Computed values

[r2SCAN meta-GGA] MnS3Tl4 in P3m1: largest atomic magnetic moment = 4.09 μB, μ_0M = 0.00 T, lowest energy among non-FM spin configurations, referenced to FM = -223 meV per magnetic atom
[r2SCAN+U] O8V7 in I-42m (remark: the magnetic order is undecided): largest atomic magnetic moment = 2.05 μB, μ_0M = 0.00 T, abs(P(E_F)) = 0.0 %, lowest energy among non-FM spin configurations, referenced to FM = -227 meV per magnetic atom
[r2SCAN meta-GGA] Al2EuIr in Cmcm: largest atomic magnetic moment = 6.73 μB, μ_0M = 0.00 T, abs(P(E_F)) = 0.0 %, lowest energy among non-FM spin configurations, referenced to FM = -17 meV per magnetic atom
[r2SCAN meta-GGA] GdOsRe in Cmcm: largest atomic magnetic moment = 7.09 μB, μ_0M = 1.46 T, abs(P(E_F)) = 3 %, lowest energy among non-FM spin configurations, referenced to FM = 13 meV per magnetic atom